Pt2Au7 in P-62m by r²SCAN => V/N 17 Å³ per atom
KCuO2 in Cmcm by GW (G0W0 from r2SCAN) => calculated minimum direct band gap 3.67 eV, quasiparticle renormalization factor Z at the VBM 0.69, Z factor at the conduction band edge 0.71, calculated energy gap including spin-orbit interaction 3.27 eV, calculated minimum direct band gap with spin-orbit coupling 3.67 eV
CaAu2Ga in R-3m by r²SCAN => interband imaginary permittivity ε″ at 3 eV 4.2, interband imaginary permittivity ε″ at 5 eV 5.7
C16H14CoN8 in P21/c by r2SCAN+rVV10 => effective mass of electrons along the crystallographic c axis 2.4 m_0, me* along b 6.7 m_0, effective mass of electrons normal to the (100) plane 21 m_0
C15H10BrFO in P-1 by r2SCAN+rVV10 => minimum carbon–hydrogen bond distance d_min 1.08 Å, minimum carbon–oxygen bond distance d_min 1.23 Å, dNN(C–C) 1.35 Å, minimum carbon–fluorine bond distance d_min 1.35 Å, minimum carbon–bromine bond distance d_min 1.90 Å
La14Co3Au6 in P3m1 by r²SCAN => gold 5d occupation number per atom 9.5, barycentre of the filled part of the Au 5d band referenced to the Fermi energy -5.11 eV
LiCeIn2Cl6 in C2/m by r2SCAN+U => chlorine 3p occupation number per atom 5.5, normalized first moment of the occupied Cl 3p projected density of states about the VBM -3.10 eV
Ga2SbTe4 in P4/nnc by HSE06 => calculated minimum direct band gap 1.39 eV, calculated energy gap including spin-orbit interaction 1.22 eV, calculated minimum direct band gap with spin-orbit coupling 1.25 eV